Computed values

[HSE06] interstitial H in a stack of amorphous HfO2 sandwiched between TaN(001) electrodes, distance 7.7 Å to the electrode's outermost atomic plane, interface 1, in the a-HfO2 layer, 8.0×10¹³ cm⁻² (remark: one site in one model; far spins add noise; only one void was searched; not checked against measurements): formation energy at the Fermi energy of the electrode, using the H2 molecule as the chemical potential reference = 0.39 eV
[HSE06] interstitial oxygen in a monoclinic HfO2(010) stack between Mo(110) electrodes, in the electrode, 3.4 Å from interface 1, 9.4×10¹³ cm⁻² (remark: one site in one model; not checked against measurements): formation energy at the Fermi energy of the electrode, using the O2 molecule as the chemical potential reference = -0.48 eV
[LAK] an O vacancy in a stack of amorphous HfO2 between W(110) electrodes with 6.2 more O per nm², 8.0 Å from the electrode's outer plane at interface 2, in the amorphous HfO2, at a site bonded to 3 Hf, 8.8×10¹³ per cm² (remark: one site in one model; not checked against measurements): formation energy at the Fermi energy of the electrode, using the O2 molecule as the chemical potential reference = 7.08 eV, O scavenging energy with the electrode interior taking up this site's O interstitially (negative = energy gain) = 7.57 eV, ΔE(O: this site → nearer interface), negative if favorable = 2.81 eV
[r2SCAN] an O vacancy in a stack of amorphous Al2O3 between TiN(001) electrodes, 8.7 Å from the electrode's outer plane at interface 2, in the amorphous Al2O3, at a site bonded to 3 Al, 8.6×10¹³ per cm² (remark: one site in one model; not checked against measurements): formation energy at the Fermi energy of the electrode, using the O2 molecule as the chemical potential reference = 6.68 eV, scavenging energy of this site's O into the electrode onto an inner N site, the displaced N moving towards or into the interface (negative if favorable) = 7.38 eV, ΔE(O at this site + existing V_N in electrode → O on the N site), negative if downhill = 2.07 eV, ΔE(O: this site → nearer interface), negative if favorable = 2.28 eV
[PBEsol] hydrogen interstitial in an amorphous HfO2 capacitor stack with Pt(111) electrodes, in the electrode, 3.0 Å from interface 1, 9.9×10¹³ cm⁻² (remark: one site in one model; not checked against measurements): formation energy at the Fermi energy of the electrode, using the H2 molecule as the chemical potential reference = 0.26 eV
[r2SCAN] interstitial C in a stack of amorphous HfO2 between TiN(001) electrodes with 5.2 more O per nm², in the electrode's outer plane at interface 1, 8.6×10¹³ per cm² (remark: one site in one model; includes another atom's leaving its site; includes a wider rearrangement of the stack; not checked against measurements): formation energy at the electrode's Fermi level (against graphite) = 2.12 eV
[PBEsol] interstitial O in a stack of amorphous ZrO2 between TiN(001) electrodes with 5.2 more O per nm², 2.3 Å inside the electrode from interface 1, 8.6×10¹³ per cm² (remark: one site in one model; the defect moves or rebonds away from this site; includes a wider rearrangement of the stack; not checked against measurements): formation energy at the Fermi energy of the electrode, using the O2 molecule as the chemical potential reference = -0.42 eV
[LAK] La replacing Al in the Mo(110) / a-Al2O3 / Mo(110) stack with 6.2 O atoms per nm² in excess, 2.4 Å from the electrode surface plane at interface 1, coordinated by 5 O, 8.9×10¹³ cm⁻² (remark: one site in one model; not checked against measurements): formation energy at the electrode's Fermi level (against double hcp La and fcc Al) = 0.71 eV
[PBEsol] C on O's site in a stack of orthorhombic Hf0.5Zr0.5O2 between TiN(111) electrodes with 5.6 more O per nm², 1.4 Å from the electrode's outer plane at interface 2, at a site bonded to 3 Ti + 1 Zr, 6.3×10¹³ per cm² (remark: one site in one model; not checked against measurements): formation energy E_form at the metal electrode's Fermi level (chemical potentials from graphite and the O2 molecule) = 4.44 eV
[HSE06] oxygen vacancy in TiN(001)/a-Ta2O5/TiN(001) stack with oxygen content raised by 5.2 atoms per nm², in the a-Ta2O5 dielectric, 4.4 Å from the terminating plane of the electrode at interface 1, first shell of 2 Ta, density per area 8.6×10¹³ cm⁻² (remark: one site in one model; includes another atom's leaving its site; includes a wider rearrangement of the stack; not checked against measurements): formation energy at the Fermi energy of the electrode, using the O2 molecule as the chemical potential reference = 3.93 eV, scavenging energy of this site's O into the electrode onto an inner N site, the displaced N moving towards or into the interface (negative if favorable) = 4.16 eV, ΔE(O at this site + existing V_N in electrode → O on the N site), negative if downhill = -0.34 eV, ΔE(O: this site → nearer interface), negative if favorable = 2.84 eV
[PBEsol] F on O's site in a stack of amorphous ZrO2 between Pt(111) electrodes, 2.4 Å from the electrode's outer plane at interface 1, at a site bonded to 1 Pt + 3 Zr, 9.9×10¹³ per cm² (remark: one site in one model; includes a wider rearrangement of the stack; not checked against measurements): E_f(EF,electrode) relative to molecular F2 and molecular O2 = -0.87 eV
[r2SCAN] oxygen interstitial in an amorphous Al2O3 capacitor stack with Pt(111) electrodes, interface #2, 1.5 Å from the electrode's outermost atomic layer, 9.9×10¹³/cm² (remark: one site in one model; includes a wider rearrangement of the stack; not checked against measurements): formation energy at the Fermi energy of the electrode, using the O2 molecule as the chemical potential reference = -1.33 eV
[LAK] H_O substitution in the Ti3AlC(001)/amorphous HfO2/Ti3AlC(001) sandwich, 1.8 Å from the outermost electrode layer at interface 1, site with 1 Al + 2 Hf nearest neighbours, areal density 7.2×10¹³ cm⁻² (remark: one site in one model; not checked against measurements): E_f(EF,electrode) relative to molecular H2 and molecular O2 = 5.37 eV
[PBEsol] O site occupied by C in a stack of amorphous Al2O3 between two TaN(001) contacts with an extra 4.8 O per nm², 2.1 Å from the outermost electrode layer at interface 1, site with 2 Al + 1 Ta nearest neighbours, areal density 8.0×10¹³ cm⁻² (remark: one site in one model; its own relaxation would lower it; not checked against measurements): formation energy E_form at the metal electrode's Fermi level (chemical potentials from graphite and the O2 molecule) = 6.89 eV
[HSE06] oxygen interstitial in an amorphous HfO2 capacitor stack with Ru(0001) electrodes, in the electrode, 3.5 Å from interface 1, 10.5×10¹³ cm⁻² (remark: one site in one model; run without spin; not checked against measurements): formation energy at the Fermi energy of the electrode, using the O2 molecule as the chemical potential reference = 1.07 eV
[HSE06] O vacancy in a stack of orthorhombic Hf0.5Zr0.5O2 between W(001) electrodes with 6.0 more O per nm², host: orthorhombic Hf0.5Zr0.5O2, site coordination: 2 Hf + 1 Zr, distance from electrode surface plane: 8.9 Å at interface 2, density: 7.5×10¹³ cm⁻² (remark: one site in one model; includes a wider rearrangement of the stack; not checked against measurements): formation energy at the Fermi energy of the electrode, using the O2 molecule as the chemical potential reference = 5.47 eV, O scavenging energy with the electrode interior taking up this site's O interstitially (negative = energy gain) = 5.76 eV, ΔE(O: this site → nearer interface), negative if favorable = 2.42 eV
[r2SCAN] interstitial O in a stack of amorphous SiO2 between W(110) electrodes with 1.8 more O per nm², in the electrode, 3.6 Å from interface 1, 8.8×10¹³ cm⁻² (remark: one site in one model; not checked against measurements): formation energy at the Fermi energy of the electrode, using the O2 molecule as the chemical potential reference = 0.41 eV
[LAK] La replacing Al in the W(110) / a-Al2O3 / W(110) stack with 6.2 O atoms per nm² in excess, 2.9 Å from the electrode surface plane at interface 1, coordinated by 4 O, 8.8×10¹³ cm⁻² (remark: one site in one model; includes a wider rearrangement of the stack; not checked against measurements): formation energy at the electrode's Fermi level (against double hcp La and fcc Al) = 0.38 eV
[HSE06] N_i in an amorphous-SiO2 stack bounded by Ru(0001) electrodes, with 1.1 more O atoms per nm², interface #1, 1.0 Å from the electrode's outermost atomic layer, 10.5×10¹³/cm² (remark: one site in one model; its own relaxation would lower it; run without spin; not checked against measurements): formation energy at the Fermi energy of the electrode, using the N2 molecule as the chemical potential reference = -1.41 eV
[LAK] O on N's site in a stack of amorphous SiO2 between TiN(001) electrodes with 1.7 more O per nm², in the electrode's outer plane at interface 1, at a site bonded to 5 Ti, 8.6×10¹³ per cm² (remark: one site in one model; not checked against measurements): E_f(EF,electrode) relative to molecular O2 and molecular N2 = -2.24 eV